formula  method  result
R-3 MgTiO3(0001) on P63/mmc WS2(0001)  r²SCAN+rVV10  separation work 0.460 J/m²; shortest distance across the interface 2.69 Å; dipole-induced potential shift at the interface -0.172 eV
rhombohedral RbYS₂(0001)/cubic GaAs(111)A, coincidence cell 2  r²SCAN+rVV10  separation work 0.284 J/m²; shortest distance across the interface 3.60 Å; dipole-induced potential shift at the interface -1.67 eV
R-3m KLaO2(0001) on C2/m MgV2O6(001)  r²SCAN+rVV10 with HSE06 band edges  valence band offset Ev(film) − Ev(substrate) 2.75 eV; conduction band offset Ec(film) − Ec(substrate) 3.89 eV
cubic LiTl(100)/tetragonal CoPt(001)  r²SCAN+rVV10  separation work 2.67 J/m²; shortest distance across the interface 2.47 Å; work function of the film minus that of the substrate -2.25 eV